DFT results

a learned potential, harmonic, on a structure that the potential relaxed and DFT didn't run on MnGe53 [F-43m], element: Mn finished: MLIP-predicted lowest ω_opt(Γ) (< 0 if imaginary) = 55 cm⁻¹, maximum phonon frequency at Γ from a machine-learned interatomic potential (no NAC) = 299 cm⁻¹, phonon ω_min over cell-doubling q (ML potential, < 0 if imaginary) = 36 cm⁻¹, largest imaginary phonon frequency from a machine-learning potential (given as negative, 0 if none) = 0 cm⁻¹, MLIP maximum phonon frequency = 299 cm⁻¹, mean phonon frequency ⟨ω⟩ (MLIP) = 193 cm⁻¹
r2SCAN meta-GGA run on FePS [P21/c] finished: magnetic moment = 0.00 μB per atom
r2SCAN meta-GGA run on GdTaGe [P4/nmm, #129] finished: mean E_vac for a set of vacancies = 2.94 eV
r2SCAN meta-GGA run on Ni3B [Pnma, #62], interstitial Cl (remark: with one B atom pushed out of its site) finished: volume occupied by a single inserted Cl atom = 17.5 Å³
HSE06 hybrid DFT run on chalcopyrite AgAlTe2, carriers: electrons finished: HSE06 electron effective mass along the lightest direction = 0.14 m₀, HSE06 electron effective mass along the heaviest direction = 0.15 m₀, assured electron density-of-states effective mass (HSE06) = 0.14 m₀, HSE06 conduction-band complexity factor = 0.9, assured Nv*K* for electrons (HSE06) = 0.9, smallest HSE06 direct gap between the first and second conduction bands near the band edge = 0.58 eV
r2SCAN meta-GGA run on CuAl2-type Ta2Ni(110), spin-unpolarized finished: specific surface energy = 2.96 J/m2
GW (G0W0@r2SCAN) run on Ba3Hf2O7 [I4/mmm], start: r²SCAN finished: calculated bandgap = 5.69 eV
r2SCAN+rVV10 run on Ag2AlBSe4 [I-4, #82] finished: formation energy per atom = -0.41 eV/atom
r2SCAN+rVV10 run on MnRh4In3(112) [P4/mmm, #123] finished: WF = 4.66 eV
r2SCAN meta-GGA run on MoFe31Pd32 [I4/mmm, #139] finished: magnetic moment = 1.67 μB per atom
r2SCAN meta-GGA run on Nd7Ni5In6Ge3 [P-6, #174] finished: formation energy per atom = -0.68 eV/atom
r2SCAN meta-GGA run on Ta2VC2 [R-3m], (01-15) surface finished: WF = 4.29 eV
r2SCAN meta-GGA run on FeIr4 [I4/m, #87], dilute Al impurity finished: solution energy of Al = -1.62 eV, aluminum solution energy E_sol at saturation = 0.48 eV, ΔV_rel(Al) = 1.1 Å³
the study of a defect (r2SCAN, against HSE06's band edges) run on Ag2Al2Se3S [C2, #5], Pd replacing Al finished: defect formation energy at mid-gap under the most favorable growth conditions = 1.77 eV, mid-gap defect formation energy minimised over sites and allowed chemical potentials = 1.77 eV
r2SCAN+rVV10 run on SrAu3In3 [Pmmn, #59] finished: mass density = 10.55 g cm⁻³, energy above the lowest-energy combination of other phases = -22 meV/atom, cohesion energy = 3.60 eV/atom, DOS at the Fermi level = 0.34 per eV per atom
HSE06 hybrid DFT run on ZnSe [P63mc, #186] finished: calculated smallest direct gap = 2.49 eV [observed: ZnSe (F-43m): band gap 2.58 eV (298 K)]
r2SCAN meta-GGA run on Ti2GeN [P63/mmc, #194], neutral N vacancy, nitrogen-rich environment finished: formation energy E_f = 4.15 eV
r2SCAN+rVV10 run on LaP3O9(130) [C2221, #20] (remark: perhaps lowered by a distortion) finished: specific surface energy = 0.75 J/m2
r2SCAN meta-GGA run on Sc5AsSe4 [Immm, #71] finished: modulus of elasticity in shear = 49 GPa, Young modulus = 125 GPa
r2SCAN+U run on O3-Na3Ni2SbO6 finished: maximum local magnetic moment = 1.70 μB, magnetisation μ0M = 0.00 T, E(lowest non-FM order) − E(FM) = -2 meV per magnetic atom
r2SCAN meta-GGA run on La3Cu3Sb4 [I-43d, #220] (remark: no self-trapped carrier was found) finished: self-trapped hole (STH) binding energy = 0.00 eV
r2SCAN meta-GGA run on ZrTa2B4 [Immm, #71] finished: formation energy per atom = -0.93 eV/atom
r2SCAN meta-GGA run on LuPd2Ge [Pnma, #62] finished: formation energy per atom = -0.91 eV/atom
r2SCAN+rVV10 run on Cu16Mg7TiSn8Te32 [I-42m, #121] finished: modulus of elasticity in shear = 19 GPa, Young modulus = 51 GPa